Q: What does r2SCAN meta-GGA give for TaAl3 [No. 139] (D0₂₂, [110] uniaxial compression, all other stress components zero) (remark: past the first instability in r2SCAN)?
A: The separation r(Al–Al) of the neighboring atoms pulled apart most under compression to 26% strain is 2.781 Å, the separation r(Al–Al) of the neighboring atoms pulled apart most under compression to 28% strain is 2.787 Å and the separation r(Al–Al) of the neighboring atoms pulled apart most under compression to 30% strain is 2.802 Å.

Task: estimate the r2SCAN meta-GGA result for substitutional Bi solute at the (221)[1-10] Σ9 symmetric tilt grain boundary of fcc Al (boundary decorated with one Bi atom per 0.48 nm², elongated along its normal at 0 K with the cross-section held fixed, bicrystal cell of 80 sites, smallest width 5.6 Å, interboundary distance 14 Å, strain computed from the undecorated bicrystal's length).
Answer: maximally elongated Al–Al bond length, 0% strain 2.82 Å and distance from the center of the largest void to the nearest nucleus at 0% strain 2.2 Å

Q: What does r2SCAN meta-GGA give for NbAl3 [No. 139] (D0₂₂, equal biaxial tensile strain within the (110) plane, zero stress along the plane normal)?
A: The d(Al–Al) of the most stretched bond at a biaxial strain of 0% is 2.710 Å, the d(Al–Al) of the most stretched bond at a biaxial strain of 0.8% is 2.731 Å, the d(Al–Al) of the most stretched bond at a biaxial strain of 2% is 2.764 Å, the d(Al–Al) of the most stretched bond at a biaxial strain of 4% is 2.818 Å, the d(Al–Al) of the most stretched bond at a biaxial strain of 6% is 2.872 Å and the d(Al–Al) of the most stretched bond at a biaxial strain of 8% is 2.926 Å.